First-principles data

formula; system; theory; remark; result
diffusion of the pair of substitutional Cl and a vacancy on Si sites along the coincidence interface of tetragonal MoSi2(110) with Ti-terminated TiN(111); matched at 4:9 surface cells, rotated by 0.1°, TiN strained by 0.9% and 0.6%; RPBE; "the same calculation in r2SCAN missed its lab check; an idealized interface"; defect segregation energy with respect to bulk MoSi2 (negative = bound) -2.24 eV
a shorted capacitor of wurtzite Al0.67Sc0.33N (0001) on Ti-ended TiN(111) and under W(110); 8 cation planes thick, ordered alloy with zigzag chains of the rarer cation, rock-salt TiN and bcc W strained to fit the film, abrupt single-domain model; RPBE on r2SCAN+rVV10 geometries; "not checked against measurements; the bottom electrode is strained by up to 5.6%; such voltages were far off in lab checks, mostly with the wrong sign"; built-in voltage (ΦBn,top − ΦBn,bottom)/q at D = 0 0.01 V